DFT results

We ran DFT-r2SCAN on CdSbSnBr (No. 59) (+1.5% uniaxial strain along [010], other dimensions held) and found that its density of electronic states g(E) within roughly 0.2 eV on either side of the Fermi level is 0.248 states/eV per atom. When TaNbRu2 (P4/mmm) (-3.6% biaxial strain in the (001) plane, other dimensions held) is calculated with DFT-PBE, the density of electronic states g(E) within roughly 0.2 eV on either side of the Fermi level is 0.822 states/eV per atom, the elastic strain energy is 74.12 meV/atom and the mean in-plane stress σ_∥ (positive = tensile) is -22.16 GPa. When AuBiS2 (No. 156) is calculated with PBEsol+D3(BJ), the density of electronic states g(E) within roughly 0.2 eV on either side of the Fermi level is 0.262 states/eV per atom and the average v_F is 5.261 10⁵ m/s. We ran DFT-PBE on alpha-Hf (+2% uniaxial strain along [11-20]) and found that its density of electronic states g(E) within roughly 0.2 eV on either side of the Fermi level is 0.800 states/eV per atom, its average v_F is 3.986 10⁵ m/s, its elastic strain energy is 3.707 meV/atom and its applied uniaxial stress (σ > 0 for tension) is 2.651 GPa. We ran DFT (LDA) on ScB3N4 (No. 44) and found that its density of electronic states g(E) within roughly 0.2 eV on either side of the Fermi level is 0.192 states/eV per atom. We ran DFT (LDA) on LiLu2Pt (No. 225) (+1.6% uniaxial strain along [001]) and found that its density of electronic states g(E) within roughly 0.2 eV on either side of the Fermi level is 0.710 states/eV per atom and its average v_F is 3.135 10⁵ m/s. We ran vdW-DF2 on TaTiNb2Cu4 (No. 99) (at 4 GPa) and found that its density of electronic states g(E) within roughly 0.2 eV on either side of the Fermi level is 0.959 states/eV per atom. We ran vdW-DF-cx on TaSTe (No. 160) and found that its density of electronic states g(E) within roughly 0.2 eV on either side of the Fermi level is 0.975 states/eV per atom and its average v_F is 2.173 10⁵ m/s. We ran revPBE on In (Im-3m) and found that its density of electronic states g(E) within roughly 0.2 eV on either side of the Fermi level is 0.467 states/eV per atom and its average v_F is 15.02 10⁵ m/s. When SiSeCl2 (No. 12) is calculated with rev-vdW-DF2 (remark: doubtful), the density of electronic states g(E) within roughly 0.2 eV on either side of the Fermi level is 0.138 states/eV per atom. We ran DFT-PBEsol on PtGa4 (No. 68) and found that its density of electronic states g(E) within roughly 0.2 eV on either side of the Fermi level is 0.342 states/eV per atom. When NiCuAl (No. 8) (+1.2% uniaxial strain along [001]) is calculated with DFT-PBE, the density of electronic states g(E) within roughly 0.2 eV on either side of the Fermi level is 0.508 states/eV per atom, the elastic strain energy is 0.523 meV/atom and the applied uniaxial stress (σ > 0 for tension) is 1.132 GPa. When α-Sr2VO4 (-0.75% biaxial strain in the (110) plane) is calculated with DFT-PBEsol, the density of electronic states g(E) within roughly 0.2 eV on either side of the Fermi level is 0.328 states/eV per atom, the spin polarisation in the vicinity of the Fermi level is 82.42 %, the largest on-site spin moment is 0.585 Bohr magnetons, the elastic strain energy is 1.404 meV/atom and the mean in-plane stress σ_∥ (positive = tensile) is -2.236 GPa. When rutile WO2 (P42/mnm) (-1% biaxial strain in the (110) plane) is calculated with optB88-vdW, the density of electronic states g(E) within roughly 0.2 eV on either side of the Fermi level is 0.235 states/eV per atom. When Li4Rh2HgSi (No. 160) is calculated with DFT-PBEsol, the density of electronic states g(E) within roughly 0.2 eV on either side of the Fermi level is 0.383 states/eV per atom. We ran DFT (LDA) on Cs2NiAsI (No. 46) and found that its density of electronic states g(E) within roughly 0.2 eV on either side of the Fermi level is 0.643 states/eV per atom. When Co2IrPd2Si5 (P4mm) (at 6 GPa) is calculated with DFT-r2SCAN, the density of electronic states g(E) within roughly 0.2 eV on either side of the Fermi level is 0.501 states/eV per atom. We ran PBE+SOC on WC-type NbN (+3% uniaxial strain along [1-100]) and found that its density of electronic states g(E) within roughly 0.2 eV on either side of the Fermi level is 0.116 states/eV per atom. When ε-TaN (No. 189) is calculated with rev-vdW-DF2 (remark: doubtful: the k-mesh, or the interpolation on it, may be too coarse), the density of electronic states g(E) within roughly 0.2 eV on either side of the Fermi level is 0.094 states/eV per atom. We ran rev-vdW-DF2 on B2 CoAl and found that its density of electronic states g(E) within roughly 0.2 eV on either side of the Fermi level is 0.429 states/eV per atom, its average v_F is 3.195 10⁵ m/s and its total energy with respect to the Cm structure is -238.9 meV/atom. We ran DFT-r2SCAN on ScWSiGe (Pmc21) and found that its density of electronic states g(E) within roughly 0.2 eV on either side of the Fermi level is 0.585 states/eV per atom. We ran DFT (LDA) on Co2NiAl4 (No. 8) and found that its density of electronic states g(E) within roughly 0.2 eV on either side of the Fermi level is 0.589 states/eV per atom, its spin polarisation in the vicinity of the Fermi level is -7.68 % and its largest on-site spin moment is 0.239 Bohr magnetons. We ran DFT (LDA) on TaMoO4 (No. 6) and found that its density of electronic states g(E) within roughly 0.2 eV on either side of the Fermi level is 0.312 states/eV per atom. We ran rSCAN on Pt (No. 225) and found that its density of electronic states g(E) within roughly 0.2 eV on either side of the Fermi level is 1.781 states/eV per atom and its average v_F is 4.256 10⁵ m/s.